First-principles data

* gaseous Ta(NEt)Br3⁻, doublet, anion of: tribromo(ethylimido)tantalum: ωB97X-D3(BJ) max. bond angle Br-Ta-N 113 degrees